DFT results

the (111) twin boundary in C54 TiSi2, with a the shortest axis and c the longest
functional: RPBE
remark: not checked against measurements
grain boundary energy: 0.811 J/m²